Computed values

Crystal, System, Theory, Remark, Layer-resolved density of states at E_F for cation layer 13 [per eV per cation], Layer-resolved density of states at E_F for cation layer 14 [per eV per cation], Layer-resolved density of states at E_F for cation layer 15 [per eV per cation], Layer-resolved density of states at E_F for cation layer 16 [per eV per cation]
"short-circuited Rh/KNbO3/Rh heterostructure (tetragonal P4mm film, all layers (001)-oriented)", "16 cation planes, NbO2/KO terminated (bottom/top), fcc Rh electrodes strained to the film, abrupt monodomain model, P pointing toward the top interface, planes counted from the interface P points away from", r2SCAN+rVV10, not checked against measurements, 0.0040, 0.00035, 0.058, 0.045